Calculated properties

baddeleyite-type HfO2, interstitial Ru, charge -1, spin 1/2, about C1 symmetry, nucleus: Hf with 7 O at 2.06 to 2.32 Å and 1 Ru at 2.68 Å, 2.68 Å from the atom with the most spin / HSE06 (remark: hardly checked against measurements for such a metal; this charge is never the stable one; the isotropic part lacks core polarization) / isotropic hyperfine coupling constant of ¹⁷⁷Hf: 9.92 MHz / ¹⁷⁷Hf anisotropic hyperfine parameter b (A∥ = a + 2b): 1.58 MHz